{"compound": "Ag2Au2Br3Cl5", "space_group": "P1", "method": "PBEsol+D3", "remark": "doubtful: it includes the strain energy of another functional's geometry", "AgAuCl4–AgAuBr4 mixing energy (C2/c endmembers as reference) [meV/atom]": -1.554}